First-principles data

We ran r2SCAN+rVV10 on Rh2Co8Ni (C2/m) (remark: doubtful: it includes the strain energy of another functional's geometry) and found that its ΔHf is 0.00 eV/atom.

When trigonal zinc titanium nitride (#156) is calculated with DFT-PBEsol, the ΔHf is -0.92 eV/atom.